Computed values

When MgSbS2I (space group C2/m) is calculated with r2SCAN+rVV10, the theoretical smallest valence-to-conduction band separation at the same k-point is 1.59 eV and the theoretical E<sub>g</sub>^SOC is 1.42 eV.

When CsNaNbOF5 (space group Pbcn) is calculated with hybrid DFT (HSE06), the theoretical smallest valence-to-conduction band separation at the same k-point is 6.45 eV and the theoretical E<sub>g</sub>^SOC is 6.43 eV.